Simulation summary

Formula  System  Functional  Remark  Result
gallium at the coincidence boundary joining the (110) planes of molybdenum and body-centred cubic tantalum  one solute atom per 0.63 nm², with Ta strained 1.1% and 1.1% to fit a 9:8 surface-cell match at 19.5° rotation  RPBE  not checked against measurements; an idealized interface, with no sites tried inside the Ta; an atom of the conductor has entered the other material  minimum segregation energy over all sites, relative to a substitutional site in bulk Mo (negative if bound) -0.36 eV
Ag at the coincidence-site interface formed by Mo(110) and 3C-SiC(111) with Si termination  solute occupying the most compressed Mo site, one per 0.84 nm², surface cells matched 6:5, rotated by 19.5°, SiC strained 2.3% and 0.2%  r²SCAN  not checked against measurements; an idealized interface, with no sites tried inside the SiC  E_seg vs. substitutional solute in bulk Mo (E_seg < 0: segregation favored) -0.14 eV
indium at the coincidence-lattice interface of molybdenum (110) with the (0001) face of β-phase Si3N4  areal solute density 1/1.05 nm⁻², commensurate 15:2 surface cells, θ = 19.5°, ε(Si3N4) = 3.6%, 1.5%  r²SCAN  not checked against measurements; an idealized interface, with no sites tried inside the Si3N4  minimum segregation energy over all sites, relative to a substitutional site in bulk Mo (negative if bound) -1.13 eV
Co at the coincidence interface of Mo(110) with N-terminated WC-type TaN(0001)  one solute atom per 1.05 nm², matched at 15:14 surface cells, rotated by 0.4°, TaN strained by 1.4% and -0.7%  RPBE  not checked against measurements; an idealized interface, with no sites tried inside the TaN  minimum segregation energy over all sites, relative to a substitutional site in bulk Mo (negative if bound) -0.38 eV